Simulation summary

BaFeCoP2 [I-4m2]
functional: PBEsol
D(E) averaged from about 0.4 eV below to about 0.4 eV above EF: 0.548 states/eV per atom

RhSn2 [No. 140], As_Sn, 6.25% As doping
functional: PBEsol
D(E) averaged from about 0.4 eV below to about 0.4 eV above EF: 0.394 states/eV per atom

Fe3PtN [No. 166]
functional: OFR2
D(E) averaged from about 0.4 eV below to about 0.4 eV above EF: 0.812 states/eV per atom
spin polarization near the Fermi level: -67.35 %
maximum site-projected spin moment: 2.624 μ_B

YScInAl [P4mm]
functional: HSE06
D(E) averaged from about 0.4 eV below to about 0.4 eV above EF: 0.446 states/eV per atom

TiRh7 [No. 225]
functional: r²SCAN
D(E) averaged from about 0.4 eV below to about 0.4 eV above EF: 0.951 states/eV per atom

ordered BaGa1.5Al0.5 [No. 69]
functional: r2SCAN+SOC
D(E) averaged from about 0.4 eV below to about 0.4 eV above EF: 0.553 states/eV per atom

NiP2 [Pnnm], Ag substituting for Ni, 25% Ag
functional: HSE06
D(E) averaged from about 0.4 eV below to about 0.4 eV above EF: 0.268 states/eV per atom

In12SnBi3 [No. 123], neutral Sn_Bi (site 1 of 2), 32-atom supercell
functional: PBEsol
remark: doubtful
D(E) averaged from about 0.4 eV below to about 0.4 eV above EF: 0.468 states/eV per atom

AgCu2O4 [No. 15], Cd_Cu, site fraction 1/8
functional: AM05
D(E) averaged from about 0.4 eV below to about 0.4 eV above EF: 0.423 states/eV per atom

α-elemental chromium, Y_Cr, site fraction 1/32
functional: OFR2
D(E) averaged from about 0.4 eV below to about 0.4 eV above EF: 0.725 states/eV per atom

Hf2ZrC2 [No. 166], B_C, site fraction 1/14
functional: r2SCAN+SOC
D(E) averaged from about 0.4 eV below to about 0.4 eV above EF: 0.466 states/eV per atom

Hf6CN [No. 163], neutral C_i, 32-atom supercell
functional: optB88-vdW
D(E) averaged from about 0.4 eV below to about 0.4 eV above EF: 0.746 states/eV per atom

CaAu3Zn3 [P63/m]
functional: HSEsol
remark: doubtful
D(E) averaged from about 0.4 eV below to about 0.4 eV above EF: 0.207 states/eV per atom

Yb4Os7Ge6 [No. 229], La_Yb, site fraction 1/8
functional: HSE06
D(E) averaged from about 0.4 eV below to about 0.4 eV above EF: 0.556 states/eV per atom

Co2Ga2Sn [No. 164], neutral V_Ga, 30-atom supercell
functional: OFR2
D(E) averaged from about 0.4 eV below to about 0.4 eV above EF: 0.802 states/eV per atom
spin polarization near the Fermi level: -15.71 %

Cr6GaGe [No. 200], Zn_Ga, site fraction 1/4
functional: HSE06
D(E) averaged from about 0.4 eV below to about 0.4 eV above EF: 0.551 states/eV per atom

A15 triniobium germanide, Pt_Ge, site fraction 1/8
functional: MGGAC
D(E) averaged from about 0.4 eV below to about 0.4 eV above EF: 0.957 states/eV per atom

dimagnesium silicide [No. 62], Cu_Mg (12-fold site), site fraction 1/16
functional: optPBE-vdW
D(E) averaged from about 0.4 eV below to about 0.4 eV above EF: 0.252 states/eV per atom

BaGaGe [No. 194], Sr_Ba (site 2 of 2), site fraction 1/12
functional: HSEsol
D(E) averaged from about 0.4 eV below to about 0.4 eV above EF: 0.367 states/eV per atom

AuBi2Sb [No. 166]
functional: r²SCAN
D(E) averaged from about 0.4 eV below to about 0.4 eV above EF: 0.446 states/eV per atom

TiNi2Si6 [P-3m1]
functional: PBEsol
D(E) averaged from about 0.4 eV below to about 0.4 eV above EF: 0.378 states/eV per atom

HfTi3Mo4C8 [No. 2], Si_C (site 2 of 3), site fraction 1/24
functional: PBEsol
remark: doubtful: the cell isn't fully relaxed
D(E) averaged from about 0.4 eV below to about 0.4 eV above EF: 0.332 states/eV per atom

Sn3Si4 [No. 12], neutral V_Si (site 2 of 4), 42-atom supercell
functional: MS-PBEl
D(E) averaged from about 0.4 eV below to about 0.4 eV above EF: 0.128 states/eV per atom

TiNbMoCo [No. 216], neutral V_Co, 32-atom supercell
functional: PBEsol
D(E) averaged from about 0.4 eV below to about 0.4 eV above EF: 0.700 states/eV per atom
cell spin magnetic moment: 0.000 μ_B
maximum site-projected spin moment: 0.000 μ_B